Computed values

Compound, Space group, Method, Result
BiCu2O6As, Pnma, DFT (r2SCAN), energy offset ΔE to the next same-spin valence band 0.00 eV
Zr4CaS8, C2/m, DFT (r2SCAN), compression modulus 45 GPa